r²SCAN on HSE06 geometries predicts that a Co(Y) center in C-type yttria (charge -2, spin 1, on the Y site with 6 O at a mean 2.28 Å, about C1 symmetry, nucleus: Y with 6 O at 2.23 to 2.34 Å, 3.28 Å from the atom with the most spin) (remark: hardly checked against measurements for such a metal; the isotropic part lacks core polarization) has an isotropic ⁸⁹Y hyperfine coupling a of 3.00 MHz and an axial ⁸⁹Y hyperfine coupling b (A∥ = a + 2b) of 0.19 MHz.